near-interface oxygen vacancy in the a-Al2O3/SnO(001) stack, 2.8 Å inside the SnO layer from interface no. 2, 4-fold Sn coordination by r2SCAN+rVV10 (remark: one site in one model; shallow levels aren't counted) => sole stable charge state within the SnO band gap 0.00 e